Relaxed structures from a DFT study of these cases:
- MoF6 adsorbed on a full inhibitor layer of acetic acid (bound by AcOH → C2H3O* + O* + ½ H2; 3.9 per nm²) on bare Mo(110)
- the reaction MoF6 → MoF5* + F* at a full inhibitor layer of acetic acid (bound by AcOH → C2H3O* + O* + ½ H2; 3.9 per nm²) on bare Mo(110)
- the reaction MoF6 → MoF4* + F* + F* at a full inhibitor layer of acetic acid (bound by AcOH → C2H3O* + O* + ½ H2; 3.9 per nm²) on bare Mo(110)
- the reaction [O]* + MoF6 → F* + [O]MoF5* at a full inhibitor layer of acetic acid (bound by AcOH → C2H3O* + O* + ½ H2; 3.9 per nm²) on bare Mo(110)
- the reaction MoF6 → MoF4* + F* + F* at a full inhibitor layer of acetic acid (bound by AcOH → C2H3O* + O* + ½ H2; 3.9 per nm²), less one molecule per cell, on bare Mo(110)

They can include metastable forms and reference structures, such as a clean host or a free molecule. Learned potentials proposed many of the starting structures, and made any amorphous part.

A slab (C12F6H18Mo89O12, net moment 1 μB), relaxed in r2SCAN+rVV10 with the first 44 atoms held:
137
Lattice="12.9631 0 0 -6.1003 11.8623 0 0 0 25" pbc="T T F"
Mo 6.482 0 6
Mo 9.15 0.539 6
Mo 11.819 1.078 6
Mo 1.525 1.618 6
Mo 4.194 2.157 6
Mo 6.863 2.696 6
Mo 9.532 3.235 6
Mo -0.762 3.774 6
Mo 1.906 4.314 6
Mo 4.575 4.853 6
Mo 7.244 5.392 6
Mo -3.05 5.931 6
Mo -0.381 6.47 6
Mo 2.288 7.01 6
Mo 4.957 7.549 6
Mo 7.625 8.088 6
Mo -2.669 8.627 6
Mo 0 9.166 6
Mo 2.669 9.706 6
Mo 5.338 10.245 6
Mo -4.957 10.784 6
Mo -2.288 11.323 6
Mo 0 0 8.223
Mo 2.669 0.539 8.223
Mo 5.338 1.078 8.223
Mo 8.007 1.618 8.223
Mo 10.676 2.157 8.223
Mo 0.381 2.696 8.223
Mo 3.05 3.235 8.223
Mo 5.719 3.774 8.223
Mo 8.388 4.314 8.223
Mo -1.906 4.853 8.223
Mo 0.763 5.392 8.223
Mo 3.431 5.931 8.223
Mo 6.1 6.47 8.223
Mo 8.769 7.01 8.223
Mo -1.525 7.549 8.223
Mo 1.144 8.088 8.223
Mo 3.813 8.627 8.223
Mo 6.482 9.166 8.223
Mo -3.813 9.706 8.223
Mo -1.144 10.245 8.223
Mo 1.525 10.784 8.223
Mo 4.194 11.323 8.223
Mo 4.194 2.139 10.438
Mo 9.889 5.925 10.447
Mo 2.309 7.004 10.398
Mo 0.01 9.175 10.376
Mo 0.38 11.834 10.417
Mo 9.157 0.558 10.482
Mo 11.841 1.075 10.477
Mo 1.551 1.643 10.481
Mo 6.868 2.718 10.453
Mo 9.532 3.242 10.484
Mo -0.758 3.761 10.461
Mo 1.921 4.341 10.478
Mo 4.58 4.84 10.463
Mo 7.26 5.422 10.496
Mo -0.386 6.478 10.459
Mo 4.965 7.541 10.474
Mo 7.619 8.103 10.457
Mo -2.658 8.64 10.501
Mo 2.689 9.71 10.456
Mo 5.338 10.263 10.451
Mo -4.927 10.793 10.452
Mo -2.298 11.334 10.485
Mo 0.779 5.494 12.534
Mo 3.836 8.647 12.523
Mo 0.03 0.131 12.576
Mo 5.409 1.115 12.628
Mo 5.703 3.732 12.562
Mo -1.516 7.594 12.624
Mo 1.187 8.118 12.574
Mo 1.446 10.738 12.632
Mo 2.707 0.61 12.722
Mo 7.983 1.547 12.68
Mo 10.664 2.219 12.713
Mo 0.271 2.823 12.707
Mo 3.105 3.283 12.739
Mo 8.537 4.218 12.707
Mo -1.831 4.948 12.667
Mo 5.994 6.504 12.653
Mo 8.879 7.078 12.737
Mo 6.521 9.235 12.674
Mo -3.974 9.813 12.719
Mo -1.155 10.297 12.747
Mo 4.198 11.315 12.729
Mo 3.46 5.893 12.789
O 8.695 -0.001 13.846
O 1.827 6.691 13.816
O 4.882 9.735 13.826
O 9.098 2.682 13.933
O -0.243 4.409 13.879
F 6.841 4.769 14.01
O 11.503 0.6 14.129
O 7.129 7.638 14.075
O -0.36 8.649 14.115
C -0.508 1.59 14.231
C 4.688 2.307 14.224
O 9.497 5.505 14.162
C -2.444 6.458 14.242
C 0.613 9.626 14.249
O 3.317 1.94 14.286
C 8.149 8.574 14.266
F 3.004 4.558 14.375
O 4.643 6.646 14.447
O -3.566 11.113 14.355
C -2.208 11.086 14.365
C 5.16 2.832 15.546
H 6.189 3.183 15.509
C -0.058 1.825 15.637
H 0.762 2.543 15.672
C -1.995 6.608 15.663
C 8.419 8.768 15.726
C 1.11 9.732 15.653
C -1.702 11.403 15.739
H -1.429 7.523 15.816
H 1.712 10.63 15.787
H -0.656 11.696 15.75
H 4.514 3.635 15.903
H -1.34 5.763 15.905
H 1.74 8.864 15.872
H -3.515 9.075 15.895
H 0.273 0.881 16.083
H 7.757 9.543 16.123
H 3.778 0.322 16.184
H -0.893 2.213 16.229
Mo 4.773 6.809 16.213
H 5.105 2.031 16.29
H -2.855 6.574 16.334
H 8.201 7.846 16.268
H 0.289 9.721 16.371
H -1.82 10.507 16.36
F 6.454 6.048 16.621
F 3.159 7.657 16.706
F 5.574 8.417 16.724
F 4.099 5.417 17.254

A slab (C12F6H18Mo89O12), relaxed in r2SCAN+rVV10 with the first 44 atoms held:
137
Lattice="12.9631 0 0 -6.1003 11.8623 0 0 0 25" pbc="T T F"
Mo 6.482 0 6
Mo 9.15 0.539 6
Mo 11.819 1.078 6
Mo 1.525 1.618 6
Mo 4.194 2.157 6
Mo 6.863 2.696 6
Mo 9.532 3.235 6
Mo -0.762 3.774 6
Mo 1.906 4.314 6
Mo 4.575 4.853 6
Mo 7.244 5.392 6
Mo -3.05 5.931 6
Mo -0.381 6.47 6
Mo 2.288 7.01 6
Mo 4.957 7.549 6
Mo 7.625 8.088 6
Mo -2.669 8.627 6
Mo 0 9.166 6
Mo 2.669 9.706 6
Mo 5.338 10.245 6
Mo -4.957 10.784 6
Mo -2.288 11.323 6
Mo 0 0 8.223
Mo 2.669 0.539 8.223
Mo 5.338 1.078 8.223
Mo 8.007 1.618 8.223
Mo 10.676 2.157 8.223
Mo 0.381 2.696 8.223
Mo 3.05 3.235 8.223
Mo 5.719 3.774 8.223
Mo 8.388 4.314 8.223
Mo -1.906 4.853 8.223
Mo 0.763 5.392 8.223
Mo 3.431 5.931 8.223
Mo 6.1 6.47 8.223
Mo 8.769 7.01 8.223
Mo -1.525 7.549 8.223
Mo 1.144 8.088 8.223
Mo 3.813 8.627 8.223
Mo 6.482 9.166 8.223
Mo -3.813 9.706 8.223
Mo -1.144 10.245 8.223
Mo 1.525 10.784 8.223
Mo 4.194 11.323 8.223
Mo 1.525 1.631 10.445
Mo 1.881 4.33 10.41
Mo 4.612 4.861 10.43
Mo 9.905 5.921 10.438
Mo 2.315 7.01 10.417
Mo 0.02 9.16 10.387
Mo 2.689 9.717 10.448
Mo 5.344 10.254 10.445
Mo 6.486 0 10.482
Mo 9.148 0.556 10.478
Mo 11.824 1.062 10.469
Mo 4.17 2.165 10.452
Mo 6.846 2.682 10.499
Mo 9.515 3.225 10.489
Mo -0.778 3.756 10.455
Mo 7.281 5.402 10.501
Mo -0.392 6.484 10.457
Mo 4.981 7.558 10.473
Mo 7.636 8.098 10.453
Mo -2.65 8.65 10.514
Mo -4.914 10.796 10.454
Mo -2.276 11.356 10.513
Mo 0.763 5.429 12.533
Mo 0.03 0.126 12.56
Mo 3.086 3.289 12.555
Mo 5.627 3.82 12.568
Mo 8.443 4.302 12.613
Mo 3.363 5.932 12.639
Mo -1.511 7.568 12.62
Mo 1.204 8.084 12.614
Mo 3.909 8.618 12.601
Mo 1.492 10.695 12.622
Mo 2.683 0.635 12.731
Mo 10.653 2.177 12.721
Mo 0.268 2.819 12.682
Mo -1.905 4.909 12.651
Mo 6.036 6.53 12.689
Mo 8.814 7.178 12.749
Mo 6.589 9.251 12.679
Mo -3.918 9.843 12.744
Mo 4.217 11.257 12.728
Mo 5.38 1.122 12.827
Mo 7.994 1.623 12.794
Mo -1.107 10.288 12.76
O 1.819 6.554 13.834
O 4.981 9.764 13.849
O 2.651 11.788 13.829
O -0.299 4.368 13.861
O 4.46 7.062 13.852
F 6.739 4.869 14.031
O 11.533 0.579 14.086
O 9.462 5.461 14.1
O 7.179 7.66 14.137
O -0.374 8.631 14.131
C -0.465 1.561 14.215
C 4.359 2.455 14.214
C -2.521 6.465 14.21
C 0.627 9.591 14.249
O 3.003 2.116 14.266
C 8.135 8.666 14.32
O -3.47 11.154 14.349
O 9.254 2.447 14.384
C -2.09 11.23 14.359
F 6.742 1.332 14.451
C 4.812 3.037 15.525
H 5.774 3.538 15.473
C 0.025 1.74 15.615
H 0.911 2.374 15.63
C -2.112 6.617 15.644
C 1.136 9.696 15.654
H -1.663 7.59 15.833
C 8.351 8.903 15.784
H 1.802 10.551 15.765
C -1.634 11.536 15.755
H -0.598 11.859 15.814
H 4.057 3.746 15.875
H -1.368 5.848 15.88
H 1.697 8.784 15.888
H 0.277 0.764 16.044
H -3.624 9.31 15.983
H 7.61 9.625 16.144
H 3.809 0.426 16.198
H -0.748 2.195 16.239
Mo 8.982 2.267 16.154
H 4.91 2.244 16.272
F 7.855 3.781 16.293
H -2.971 6.46 16.3
H 8.211 7.972 16.336
H 0.317 9.776 16.371
H -1.749 10.625 16.354
F 10.068 0.759 16.482
F 7.638 1.343 17.013
F 10.261 3.263 17.041

A slab (C12F6H18Mo89O12, net moment 1.1 μB), relaxed in r2SCAN+rVV10 with the first 44 atoms held:
137
Lattice="12.9631 0 0 -6.1003 11.8623 0 0 0 25" pbc="T T F"
Mo 6.482 0 6
Mo 9.15 0.539 6
Mo 11.819 1.078 6
Mo 1.525 1.618 6
Mo 4.194 2.157 6
Mo 6.863 2.696 6
Mo 9.532 3.235 6
Mo -0.762 3.774 6
Mo 1.906 4.314 6
Mo 4.575 4.853 6
Mo 7.244 5.392 6
Mo -3.05 5.931 6
Mo -0.381 6.47 6
Mo 2.288 7.01 6
Mo 4.957 7.549 6
Mo 7.625 8.088 6
Mo -2.669 8.627 6
Mo 0 9.166 6
Mo 2.669 9.706 6
Mo 5.338 10.245 6
Mo -4.957 10.784 6
Mo -2.288 11.323 6
Mo 0 0 8.223
Mo 2.669 0.539 8.223
Mo 5.338 1.078 8.223
Mo 8.007 1.618 8.223
Mo 10.676 2.157 8.223
Mo 0.381 2.696 8.223
Mo 3.05 3.235 8.223
Mo 5.719 3.774 8.223
Mo 8.388 4.314 8.223
Mo -1.906 4.853 8.223
Mo 0.763 5.392 8.223
Mo 3.431 5.931 8.223
Mo 6.1 6.47 8.223
Mo 8.769 7.01 8.223
Mo -1.525 7.549 8.223
Mo 1.144 8.088 8.223
Mo 3.813 8.627 8.223
Mo 6.482 9.166 8.223
Mo -3.813 9.706 8.223
Mo -1.144 10.245 8.223
Mo 1.525 10.784 8.223
Mo 4.194 11.323 8.223
Mo 1.524 1.63 10.446
Mo 1.881 4.33 10.41
Mo 4.611 4.86 10.429
Mo 9.904 5.922 10.44
Mo 2.315 7.01 10.418
Mo 0.021 9.161 10.388
Mo 2.689 9.717 10.448
Mo 5.344 10.254 10.445
Mo 6.484 0 10.48
Mo 9.15 0.557 10.476
Mo 11.825 1.062 10.469
Mo 4.168 2.165 10.451
Mo 6.846 2.683 10.497
Mo 9.516 3.225 10.487
Mo -0.778 3.754 10.455
Mo 7.283 5.402 10.502
Mo -0.393 6.484 10.457
Mo 4.982 7.557 10.474
Mo 7.638 8.097 10.454
Mo -2.647 8.652 10.515
Mo -4.914 10.795 10.454
Mo -2.276 11.356 10.514
Mo 0.764 5.43 12.533
Mo 0.028 0.126 12.56
Mo 3.086 3.289 12.555
Mo 5.625 3.819 12.567
Mo 8.454 4.291 12.622
Mo -1.901 4.91 12.649
Mo 3.365 5.934 12.639
Mo -1.51 7.573 12.624
Mo 1.207 8.084 12.615
Mo 3.909 8.621 12.602
Mo 1.491 10.698 12.619
Mo 2.686 0.636 12.733
Mo 10.655 2.182 12.721
Mo 0.267 2.817 12.686
Mo 6.032 6.533 12.687
Mo 8.812 7.181 12.746
Mo 6.59 9.252 12.679
Mo -3.919 9.845 12.747
Mo 4.218 11.256 12.728
Mo 5.381 1.126 12.829
Mo 7.989 1.623 12.784
Mo -1.109 10.29 12.761
O 1.82 6.554 13.833
O 4.981 9.766 13.849
O 2.651 11.795 13.818
O -0.298 4.368 13.86
O 4.46 7.065 13.852
F 6.749 4.866 14.018
O 11.527 0.582 14.082
O 9.464 5.47 14.092
O 7.178 7.659 14.134
O -0.366 8.635 14.134
C -0.47 1.561 14.22
C 4.361 2.46 14.216
C -2.511 6.465 14.208
C 0.63 9.597 14.249
O 3.006 2.119 14.267
C 8.132 8.664 14.322
O 9.233 2.479 14.35
O -3.471 11.156 14.352
C -2.091 11.231 14.361
F 6.746 1.331 14.451
C 4.817 3.044 15.524
H 5.779 3.545 15.474
C 0.008 1.733 15.623
C -2.107 6.602 15.644
H 0.86 2.412 15.657
C 1.143 9.71 15.653
H 5.503 0.002 15.814
H -1.603 7.548 15.83
C 8.347 8.895 15.786
H 1.808 10.567 15.76
C -1.634 11.541 15.755
H 4.062 3.752 15.877
H -1.413 5.79 15.89
H 1.706 8.8 15.889
H 0.31 0.762 16.031
H -3.639 9.325 15.988
Mo 8.932 2.287 16.133
H 3.81 0.432 16.197
H 7.587 9.593 16.153
H -0.794 2.129 16.252
H 4.919 2.252 16.272
F 7.842 3.842 16.306
H -2.978 6.496 16.293
H 8.229 7.956 16.331
H 0.326 9.789 16.371
H -1.749 10.632 16.358
F 9.976 0.733 16.46
F 10.248 3.236 17.038
F 7.59 1.42 17.065

A slab (C12F6H18Mo89O12), relaxed in r2SCAN+rVV10 with the first 44 atoms held:
137
Lattice="12.9631 0 0 -6.1003 11.8623 0 0 0 25" pbc="T T F"
Mo 6.482 0 6
Mo 9.15 0.539 6
Mo 11.819 1.078 6
Mo 1.525 1.618 6
Mo 4.194 2.157 6
Mo 6.863 2.696 6
Mo 9.532 3.235 6
Mo -0.762 3.774 6
Mo 1.906 4.314 6
Mo 4.575 4.853 6
Mo 7.244 5.392 6
Mo -3.05 5.931 6
Mo -0.381 6.47 6
Mo 2.288 7.01 6
Mo 4.957 7.549 6
Mo 7.625 8.088 6
Mo -2.669 8.627 6
Mo 0 9.166 6
Mo 2.669 9.706 6
Mo 5.338 10.245 6
Mo -4.957 10.784 6
Mo -2.288 11.323 6
Mo 0 0 8.223
Mo 2.669 0.539 8.223
Mo 5.338 1.078 8.223
Mo 8.007 1.618 8.223
Mo 10.676 2.157 8.223
Mo 0.381 2.696 8.223
Mo 3.05 3.235 8.223
Mo 5.719 3.774 8.223
Mo 8.388 4.314 8.223
Mo -1.906 4.853 8.223
Mo 0.763 5.392 8.223
Mo 3.431 5.931 8.223
Mo 6.1 6.47 8.223
Mo 8.769 7.01 8.223
Mo -1.525 7.549 8.223
Mo 1.144 8.088 8.223
Mo 3.813 8.627 8.223
Mo 6.482 9.166 8.223
Mo -3.813 9.706 8.223
Mo -1.144 10.245 8.223
Mo 1.525 10.784 8.223
Mo 4.194 11.323 8.223
Mo 1.524 1.63 10.446
Mo 1.881 4.33 10.409
Mo 4.612 4.861 10.429
Mo 9.904 5.923 10.438
Mo 2.315 7.01 10.418
Mo 0.021 9.16 10.388
Mo 2.689 9.717 10.449
Mo 5.343 10.254 10.445
Mo 6.485 -0.001 10.483
Mo 9.148 0.556 10.478
Mo 11.823 1.062 10.47
Mo 4.169 2.165 10.451
Mo 6.845 2.682 10.498
Mo 9.515 3.224 10.487
Mo -0.779 3.753 10.454
Mo 7.282 5.402 10.5
Mo -0.392 6.484 10.456
Mo 4.982 7.558 10.473
Mo 7.639 8.098 10.454
Mo -2.647 8.652 10.516
Mo -4.914 10.796 10.453
Mo -2.276 11.356 10.513
Mo 0.763 5.428 12.533
Mo 0.028 0.125 12.562
Mo 3.084 3.29 12.555
Mo 5.626 3.819 12.567
Mo 8.44 4.302 12.613
Mo -1.906 4.91 12.649
Mo 3.364 5.933 12.639
Mo -1.509 7.57 12.622
Mo 1.207 8.084 12.615
Mo 3.91 8.62 12.602
Mo 1.492 10.694 12.622
Mo 2.685 0.636 12.732
Mo 10.649 2.182 12.722
Mo 0.269 2.818 12.679
Mo 6.035 6.533 12.688
Mo 8.814 7.181 12.749
Mo 6.59 9.251 12.679
Mo -3.92 9.846 12.744
Mo 4.215 11.258 12.73
Mo 5.378 1.123 12.827
Mo 7.993 1.623 12.793
Mo -1.11 10.288 12.761
O 1.819 6.552 13.833
O 2.65 11.791 13.83
O -0.301 4.366 13.859
O 4.46 7.063 13.852
O 4.981 9.767 13.85
F 6.743 4.866 14.029
O 11.528 0.582 14.085
O 9.462 5.461 14.097
O 7.178 7.66 14.137
O -0.372 8.631 14.132
C -0.466 1.561 14.214
C 4.36 2.462 14.212
C -2.517 6.462 14.207
C 0.627 9.592 14.25
O 3.005 2.118 14.266
C 8.137 8.662 14.32
O 9.259 2.448 14.388
O -3.473 11.156 14.35
C -2.093 11.23 14.36
F 6.741 1.334 14.45
C 4.812 3.042 15.524
H 5.772 3.547 15.473
C 0.024 1.738 15.613
H 0.925 2.352 15.625
C -2.11 6.604 15.642
C 1.138 9.699 15.654
H 5.501 0 15.813
H -1.589 7.542 15.82
C 8.362 8.897 15.783
H 1.809 10.55 15.763
C -1.636 11.54 15.754
H 4.055 3.749 15.876
H -1.431 5.782 15.894
H 1.692 8.784 15.891
H -3.606 9.285 15.979
H 0.251 0.76 16.052
H 7.636 9.631 16.145
H 3.808 0.431 16.196
H -0.739 2.218 16.231
Mo 8.985 2.267 16.157
H 4.913 2.249 16.27
F 7.854 3.775 16.302
H -2.983 6.523 16.292
H 8.206 7.968 16.334
H 0.319 9.786 16.371
H -1.753 10.63 16.357
F 10.073 0.762 16.487
F 7.643 1.337 17.016
F 10.264 3.268 17.039

A slab (C12F6H18Mo89O12, net moment 1.1 μB), relaxed in r2SCAN+rVV10 with the first 44 atoms held:
137
Lattice="12.9631 0 0 -6.1003 11.8623 0 0 0 25" pbc="T T F"
Mo 6.482 0 6
Mo 9.15 0.539 6
Mo 11.819 1.078 6
Mo 1.525 1.618 6
Mo 4.194 2.157 6
Mo 6.863 2.696 6
Mo 9.532 3.235 6
Mo -0.762 3.774 6
Mo 1.906 4.314 6
Mo 4.575 4.853 6
Mo 7.244 5.392 6
Mo -3.05 5.931 6
Mo -0.381 6.47 6
Mo 2.288 7.01 6
Mo 4.957 7.549 6
Mo 7.625 8.088 6
Mo -2.669 8.627 6
Mo 0 9.166 6
Mo 2.669 9.706 6
Mo 5.338 10.245 6
Mo -4.957 10.784 6
Mo -2.288 11.323 6
Mo 0 0 8.223
Mo 2.669 0.539 8.223
Mo 5.338 1.078 8.223
Mo 8.007 1.618 8.223
Mo 10.676 2.157 8.223
Mo 0.381 2.696 8.223
Mo 3.05 3.235 8.223
Mo 5.719 3.774 8.223
Mo 8.388 4.314 8.223
Mo -1.906 4.853 8.223
Mo 0.763 5.392 8.223
Mo 3.431 5.931 8.223
Mo 6.1 6.47 8.223
Mo 8.769 7.01 8.223
Mo -1.525 7.549 8.223
Mo 1.144 8.088 8.223
Mo 3.813 8.627 8.223
Mo 6.482 9.166 8.223
Mo -3.813 9.706 8.223
Mo -1.144 10.245 8.223
Mo 1.525 10.784 8.223
Mo 4.194 11.323 8.223
Mo 1.525 1.63 10.446
Mo 1.881 4.33 10.41
Mo 4.611 4.86 10.429
Mo 9.904 5.922 10.44
Mo 2.315 7.01 10.418
Mo 0.021 9.161 10.388
Mo 2.689 9.717 10.448
Mo 5.344 10.254 10.445
Mo 6.484 0 10.48
Mo 9.15 0.558 10.476
Mo 11.825 1.062 10.469
Mo 4.168 2.165 10.45
Mo 6.846 2.683 10.497
Mo 9.516 3.225 10.487
Mo -0.778 3.754 10.455
Mo 7.283 5.402 10.502
Mo -0.393 6.484 10.457
Mo 4.982 7.557 10.474
Mo 7.638 8.098 10.454
Mo -2.647 8.652 10.515
Mo -4.914 10.795 10.454
Mo -2.276 11.356 10.514
Mo 0.764 5.43 12.533
Mo 0.028 0.126 12.56
Mo 3.086 3.289 12.555
Mo 5.626 3.819 12.567
Mo 8.454 4.291 12.621
Mo -1.901 4.91 12.649
Mo 3.365 5.934 12.639
Mo -1.51 7.574 12.625
Mo 1.207 8.085 12.615
Mo 3.909 8.622 12.602
Mo 1.491 10.699 12.619
Mo 2.686 0.636 12.733
Mo 10.655 2.182 12.721
Mo 0.268 2.817 12.686
Mo 6.032 6.533 12.687
Mo 8.812 7.181 12.746
Mo 6.59 9.252 12.679
Mo -3.919 9.845 12.747
Mo 4.218 11.256 12.728
Mo 5.381 1.126 12.828
Mo 7.99 1.623 12.784
Mo -1.109 10.289 12.761
O 1.82 6.554 13.833
O 4.981 9.766 13.849
O 2.652 11.795 13.819
O -0.298 4.368 13.86
O 4.46 7.065 13.852
F 6.748 4.866 14.018
O 11.527 0.582 14.082
O 9.463 5.471 14.091
O 7.177 7.66 14.135
O -0.366 8.635 14.134
C -0.47 1.56 14.22
C 4.362 2.46 14.216
C -2.51 6.464 14.208
C 0.63 9.598 14.249
O 3.007 2.118 14.267
C 8.133 8.664 14.322
O 9.234 2.479 14.351
O -3.472 11.156 14.352
C -2.092 11.23 14.361
F 6.745 1.33 14.45
C 4.818 3.044 15.524
H 5.78 3.545 15.474
C 0.008 1.733 15.623
C -2.105 6.598 15.644
H 0.865 2.407 15.655
C 1.144 9.711 15.653
H 5.502 0.003 15.814
H -1.576 7.53 15.826
C 8.351 8.895 15.786
H 1.809 10.567 15.76
C -1.634 11.541 15.755
H 4.063 3.752 15.877
H -1.436 5.767 15.896
H 1.706 8.801 15.89
H 0.304 0.761 16.033
H -3.627 9.307 15.986
Mo 8.935 2.288 16.134
H 3.809 0.432 16.197
H 7.605 9.608 16.151
H -0.791 2.135 16.251
H 4.919 2.252 16.272
F 7.842 3.841 16.309
H -2.981 6.521 16.292
H 8.217 7.96 16.332
H 0.326 9.791 16.371
H -1.75 10.632 16.358
F 9.981 0.736 16.463
F 10.25 3.239 17.038
F 7.593 1.417 17.064

A slab (C12FH18Mo88O11), relaxed in r2SCAN+rVV10 with the first 44 atoms held:
130
Lattice="12.9631 0 0 -6.1003 11.8623 0 0 0 25" pbc="T T F"
Mo 6.482 0 6
Mo 9.15 0.539 6
Mo 11.819 1.078 6
Mo 1.525 1.618 6
Mo 4.194 2.157 6
Mo 6.863 2.696 6
Mo 9.532 3.235 6
Mo -0.762 3.774 6
Mo 1.906 4.314 6
Mo 4.575 4.853 6
Mo 7.244 5.392 6
Mo -3.05 5.931 6
Mo -0.381 6.47 6
Mo 2.288 7.01 6
Mo 4.957 7.549 6
Mo 7.625 8.088 6
Mo -2.669 8.627 6
Mo 0 9.166 6
Mo 2.669 9.706 6
Mo 5.338 10.245 6
Mo -4.957 10.784 6
Mo -2.288 11.323 6
Mo 0 0 8.223
Mo 2.669 0.539 8.223
Mo 5.338 1.078 8.223
Mo 8.007 1.618 8.223
Mo 10.676 2.157 8.223
Mo 0.381 2.696 8.223
Mo 3.05 3.235 8.223
Mo 5.719 3.774 8.223
Mo 8.388 4.314 8.223
Mo -1.906 4.853 8.223
Mo 0.763 5.392 8.223
Mo 3.431 5.931 8.223
Mo 6.1 6.47 8.223
Mo 8.769 7.01 8.223
Mo -1.525 7.549 8.223
Mo 1.144 8.088 8.223
Mo 3.813 8.627 8.223
Mo 6.482 9.166 8.223
Mo -3.813 9.706 8.223
Mo -1.144 10.245 8.223
Mo 1.525 10.784 8.223
Mo 4.194 11.323 8.223
Mo 1.529 1.621 10.445
Mo -0.774 3.755 10.445
Mo 1.875 4.331 10.41
Mo 4.603 4.848 10.423
Mo 9.91 5.927 10.436
Mo 2.319 7.004 10.426
Mo 0.021 9.154 10.391
Mo 5.339 10.25 10.444
Mo 9.146 0.56 10.456
Mo 11.82 1.069 10.473
Mo 4.174 2.17 10.462
Mo 6.85 2.681 10.482
Mo 9.506 3.237 10.487
Mo 7.276 5.407 10.469
Mo -0.391 6.48 10.462
Mo 4.985 7.549 10.496
Mo 7.638 8.1 10.458
Mo -2.645 8.649 10.521
Mo 2.692 9.715 10.451
Mo -4.911 10.796 10.471
Mo -2.276 11.354 10.518
Mo 0.389 11.855 10.482
Mo 3.056 3.286 12.543
Mo 0.755 5.422 12.543
Mo 0.023 0.128 12.577
Mo 10.672 2.129 12.623
Mo 5.718 3.855 12.595
Mo 8.405 4.282 12.59
Mo 3.362 5.926 12.637
Mo -1.547 7.55 12.632
Mo 1.188 8.086 12.616
Mo 3.883 8.636 12.625
Mo 1.515 10.701 12.614
Mo 0.296 2.792 12.687
Mo -1.89 4.843 12.651
Mo 6.022 6.455 12.677
Mo 8.776 7.136 12.719
Mo 6.584 9.266 12.69
Mo 4.235 11.252 12.733
Mo 2.712 0.63 12.765
Mo 5.375 1.097 12.796
Mo 8.009 1.652 12.766
Mo -3.911 9.818 12.754
Mo -1.101 10.267 12.768
O 1.82 6.547 13.837
O 4.48 7.081 13.828
O 2.685 11.853 13.806
O -0.293 4.338 13.869
O 4.986 9.763 13.875
O 11.437 0.656 14.133
C 4.426 2.52 14.114
O 9.377 5.467 14.093
O 7.151 7.622 14.114
O -0.374 8.63 14.132
C -0.476 1.551 14.219
C -2.506 6.367 14.188
C 0.618 9.606 14.241
O 3.093 2.168 14.306
C 8.105 8.632 14.311
C -2.058 11.27 14.349
F 6.761 1.306 14.397
O -3.442 11.138 14.363
H 5.876 3.914 14.983
C 5.033 3.258 15.28
C -0.025 1.776 15.627
C -2.052 6.463 15.613
C 1.112 9.733 15.65
H 0.85 2.426 15.653
H -1.208 7.14 15.717
H 1.765 10.6 15.747
C -1.605 11.66 15.728
H 5.547 0.066 15.768
H 4.275 3.885 15.758
C 8.299 8.865 15.778
H -1.743 5.468 15.947
H 1.682 8.833 15.904
H 5.463 2.561 16.005
H -3.72 9.362 15.984
H 3.883 0.623 16.101
H 0.232 0.819 16.093
H -0.83 2.241 16.204
H 7.489 9.5 16.152
H -2.868 6.799 16.257
H 8.248 7.915 16.316
H 0.283 9.814 16.355
H -1.778 10.806 16.394

A molecule (F5MoO, net moment 1 μB), relaxed in r2SCAN+rVV10:
7
F5MoO
O 0.421 1.383 -1.068
Mo 0.013 -0.071 0.012
F -0.819 -0.938 1.415
F 1.172 -0.942 -1.117
F -1.292 -0.845 -1.011
F 1.447 0.008 1.147
F -0.942 1.405 0.623
